Pb16PdZr3Ti12O48 (No. 99) by HSEsol -> magnetic moment 0.00 Bohr magnetons per atom
Ba2IrNbO6 (No. 225) by r²SCAN -> magnetic moment 0.00 Bohr magnetons per atom
Sc3Hg2N2 (No. 166) by r2SCAN+rVV10 -> magnetic moment 0.00 Bohr magnetons per atom
Sr2Bi2O7 (No. 227) by BEEF-vdW (remark: the magnetic order is undecided) -> magnetic moment 0.03 Bohr magnetons per atom